{"compound": "NiAu4Zn3", "space_group": "P4/mmm", "system": "(110) slab, 11.1 Å film", "method": "HSE06", "remark": "doubtful: it includes the strain energy of another functional's geometry", "surface energy per unit area [J/m²]": 0.92}
{"compound": "Cu2HgSiSe4", "space_group": "Pmn21", "system": "lead atom occupying a copper lattice site (Pb_{Cu}), 1 in 8", "method": "r²SCAN", "lattice parameter a [angstrom]": 8.202, "cell parameter along the b axis [angstrom]": 6.931, "unit-cell parameter c [angstrom]": 6.652, "average nearest-neighbor distance at the 4-coordinate dopant site [angstrom]": 2.904, "atomic volume change ΔΩ/Ω0 [%]": 4.898}
{"compound": "In3B2PAs4", "space_group": "Imm2", "system": "(100) slab, 7.6 Å film", "method": "r2SCAN+SOC", "DOS within ~0.2 eV of EF [states/eV per atom]": 0.099}
{"compound": "tetragonal SiS2", "system": "ruthenium atom occupying a silicon lattice site (Ru_{Si}), 1 in 8", "method": "PBEsol", "median of the optical transition energies [eV]": 4.847}
{"compound": "Ru2IrCo4", "space_group": "R3m", "method": "r²SCAN", "magnetic moment per atom [μB per atom]": 1.24}
{"compound": "YScSb2", "space_group": "P-3m1", "system": "neutral antimony self-interstitial (Sb_{i}), 36-atom cell", "method": "mBEEF", "DOS within ~0.4 eV of EF [states/eV per atom]": 0.242}
{"compound": "SrNi2Ga2", "system": "(101)-oriented film, about 12 Å thick (on the ordered crystal's own axes), with In for the outermost Ga", "method": "r²SCAN", "work function [eV]": 4.08}
{"compound": "Sn2Si4C3Ge3", "space_group": "P1", "system": "neutral vacancy on the carbon sublattice (V_{C}) (next to 3 Si), 24-atom cell, from the pure elements", "method": "r2SCAN+SOC", "remark": "doubtful: it includes the strain energy of another functional's geometry", "formation enthalpy [eV]": -1.02}
{"compound": "Nb2W2S5Se3", "space_group": "P1", "system": "phosphorus atom occupying a selenium lattice site (P_{Se}) (site 1 of 3), 1 in 6", "method": "r2SCAN-L", "DOS within ~0.4 eV of EF [states/eV per atom]": 0.524}
{"compound": "Ti3Ru4Al", "space_group": "Pmmm", "method": "LDA", "remark": "doubtful: it includes the strain energy of another functional's geometry", "heat of formation [eV atom⁻¹]": -0.74}
{"compound": "B2CS", "space_group": "I-42d", "method": "MACE-MPA-0+D3(BJ) (machine-learned potential)", "arithmetic mean of the Voigt and Reuss shear moduli [GPa]": 126.3, "Hill-averaged Young's modulus [GPa]": 314.0, "c11 [GPa]": 321.1, "c12 [GPa]": 123.2, "c13 [GPa]": 155.1, "c33 [GPa]": 325.7}
{"compound": "L12 Fe3Ni", "space_group": "Pm-3m", "system": "(111) surface, 6.0 Å film", "method": "r²SCAN", "work function [eV]": 5.06}
{"compound": "MgLaAu4Zn2", "space_group": "R-3m", "method": "PET-MAD-S 1.6 (machine-learned potential)", "heat of formation [eV atom⁻¹]": -0.57}
{"compound": "HfPtNi4", "space_group": "F-43m", "system": "Au substituting for Pt, 1 in 4", "method": "AM05", "remark": "doubtful: it includes the strain energy of another functional's geometry", "ΔE_sub [eV]": 0.37}
{"compound": "Ba2TiOF6", "space_group": "Cc", "system": "Br substituting for F (site 2 of 6), 1 in 24", "method": "PBEsol", "lattice parameter a [angstrom]": 11.48, "cell parameter along the b axis [angstrom]": 9.539, "unit-cell parameter c [angstrom]": 7.219, "mean dopant–nearest-neighbour distance [angstrom]": 2.490, "atomic volume change ΔΩ/Ω0 [%]": 4.123}
{"compound": "Zn2SnGeAs4", "space_group": "I-4", "method": "r²SCAN", "arithmetic mean of the Voigt and Reuss shear moduli [GPa]": 39.86, "Hill-averaged Young's modulus [GPa]": 99.69, "highest zone-center phonon frequency of the computed cell [1/cm]": 260.4, "mixing energy relative to ZnSnAs2 and ZnGeAs2 in the I-42d structure [meV per atom]": 6.115, "Poisson's ratio (Hill)": 0.251, "speed of sound (longitudinal, polycrystalline) [km/s]": 4.700}
{"compound": "PtMn", "space_group": "P4/mmm", "system": "vanadium atom occupying a platinum lattice site, 1 in 16", "method": "HSE06", "remark": "doubtful: it includes the strain energy of another functional's geometry", "ΔE_sub [eV]": 2.32}
{"compound": "Fe4PdNi7", "space_group": "P-1", "system": "neutral antisite palladium on the iron sublattice (Pd_{Fe}) (next to 3 Fe, 8 Ni and 1 Pd), 24-atom cell, from the pure elements", "method": "r²SCAN", "formation enthalpy [eV]": 0.10}
{"compound": "TaNbAs4", "space_group": "P2/m", "method": "revTPSS", "remark": "doubtful: it includes the strain energy of another functional's geometry", "heat of formation [eV atom⁻¹]": -0.58}
{"compound": "Co4Ni5", "space_group": "I4/mmm", "system": "(001) slab, 3.5 Å film", "method": "HISS", "remark": "doubtful: the run may have ended in a false, metastable or unconverged electronic or spin state", "magnetic moment per atom [μB per atom]": 1.56}
{"compound": "LuPdAl", "space_group": "P-62m", "system": "(10-10) slab, 6.2 Å film", "method": "r²SCAN", "surface energy per unit area [J/m²]": 1.65}
{"compound": "Ti3Co2Si3", "space_group": "Cmcm", "method": "HSE06", "heat of formation [eV atom⁻¹]": -0.67}
{"compound": "Sc4Pt2CuZn", "space_group": "R-3m", "system": "(11-20) surface, 6.9 Å film", "method": "r²SCAN", "DOS within ~0.2 eV of EF [states/eV per atom]": 0.761}
{"compound": "LaScO3", "space_group": "P-6m2", "system": "(11-20) surface, 8.9 Å film", "method": "PBEsol", "surface energy per unit area [J/m²]": 1.71}